Within rev-vdW-DF2, CH3N adsorbed on Si-terminated tetragonal MoSi2(112) is found to have a d(N_ads–Si_surf), shortest of 1.80 Å, a d(N_ads–Mo_surf), shortest of 2.26 Å, an intra-adsorbate C–H bond length of 1.10 Å and an intra-adsorbate C–N bond length of 1.48 Å.
Zr(NEtMe)4 adsorbed on bare CoSi2(111), ending in a Si-Co-Si trilayer (undissociated, 0.91 molecules/nm²) was studied in rev-vdW-DF2, where its length of the shortest adsorbate-to-surface N-Si bond equals 1.88 Å.
Within vdW-DF2, pyridine adsorbed on bare NiSi(010), in the setting Pnma, whose b is the shortest axis (coverage 0.89 per nm², intact) (remark: the thin slab distorts; the surface is metastable, as it has a lower form) is found to have a length of the shortest adsorbate-to-surface N-Si bond of 1.82 Å.